Simulation summary

H interstitial at the Σ3 (112)[11̄0] symmetric tilt grain boundary of CsCl-type RuAl, solute coverage of 4.59 nm⁻² | r²SCAN | minimum H-Ru distance: 1.80 Å | minimum H-Al distance: 2.04 Å | QTAIM (Bader) atomic charge of the H solute: -0.43 e | increase in normal expansion over the pure, solute-free grain boundary: 0.09 Å